Computed values

Within DFT-r2SCAN, Ge1 Mg4 Mn4 Si1 Sn2 (Imm2, No. 44) is found to have a mean separation ⟨d⟩ between tin and its 4 closest neighbors of 2.739 Å.
Within PET-OMat-S (machine-learned potential), Ag1 Hg2 In1 S2 Se2 (Cm, No. 8) is found to have a compression modulus of 43 GPa.
Within vdW-DF2, Br5 Cl1 Na2 V2 (Amm2, No. 38) (remark: not the ground state) is found to have a largest single-site spin moment (m_max) of 2.626 Bohr magnetons.
Within mBEEF, K2 O2 Sr1 (P3̄m1, No. 164) (remark: doubtful: it relaxed to a cell whose proportions differ from the given one's by over 8%) is found to have a hole conductivity effective mass (directional harmonic mean) of 2.959 m0.
Within DFT-PBEsol, Li1 Mg1 Sb1 (P6₃mc, No. 186) is found to have a compression modulus of 34 GPa.
Within B3LYP, Al1 In1 P1 Sb1 (Pmm2, No. 25) is found to have a computed smallest direct gap of 1.077 eV.
Within DFT (LDA), Ge1 Mg2 Rh4 Zr1 (P4/mmm, No. 123) is found to have a density of states within about 0.2 eV of the Fermi energy of 0.278 states/eV per atom.
Within LC-ωPBE, Cs1 La1 Se1 Te1 (R3m, No. 160) is found to have an average volume per atom of 38.9 A^3/atom.
GaAl4N5 (I-4) (at 5 GPa) was studied in DFT-HSE06, where its computed smallest direct gap equals 4.992 eV.
Within DFT-PBEsol, Ba1 Ni1 Sn3 (I4mm, No. 107) ((001) in-plane biaxial strain of +2%, no out-of-plane cell relaxation) is found to have a frequency of the lowest Γ-point optical mode (negative values denote imaginary frequencies) of 73.75 cm⁻¹.
Within rSCAN, ordered Sr₀.₅Ca₀.₅F (R3̄m, No. 166) (remark: doubtful: it includes the strain energy of another functional's geometry) is found to have a ΔEf of -3.10 eV atom⁻¹.
Within PBEsol+SOC, FeAs2 (Pnnm) is found to have a computed band gap of 0.21 eV. In the lab, it shows a band gap of 0.22 eV (marcasite/loellingite type, thermal gap, from slope Eg/2kT, intrinsic above 170 K, resistivity vs temperature).